First-principles data

amorphous phase of InGaZnO4 (3 K/ps quench), O atom (neighbours In at 2.16 Å (which has 6 O), In at 2.18 Å (6 O), In at 2.19 Å (6 O); 3.76 Å from the defect) at an O vacancy (charge 0; the missing O was bonded to 2 Ga and 1 Zn; nearest metals Zn at 1.4 Å, Ga at 1.6 Å, Ga at 2.6 Å, Ga at 3.2 Å and Zn at 3.5 Å), 1 eV broadening, energies calibrated against the measured ZnO peak by r²SCAN with a full core hole (remark: not checked against measurements; a learned potential made the glass) -> absolute height of the 1st of 2 peaks in the oxygen K-edge absorption spectrum 1.12 Mb, absolute height of the 2nd of 2 peaks in the oxygen K-edge absorption spectrum 0.80 Mb